Simulation summary

## Cd1 Hg3 Mg2 S6 (space group Cm)
PBEsol+D3(BJ) results
remark: doubtful: it includes the strain energy of another functional's geometry
CdHgS$_2$–MgHgS$_2$ mixing energy (R3m endmembers as reference): 1.410 meV/atom